Calculated properties

When Ga substituting for Si at the C core of a 30° Shockley partial in silicon carbide (SiC) (F-43m, cubic) (Burgers vector 1/6⟨112⟩, line along ⟨110⟩, glide plane (111), core structure: glide set, with its core atoms paired along the line, one defect per 12.3 Å of line) is calculated with DFT (r2SCAN), the nearest-neighbour distance of Ga in the bulk, charge state -1 is 2.00 angstrom and the Löwdin atomic charge on Ga in the bulk (q = -1) is 0.53 e.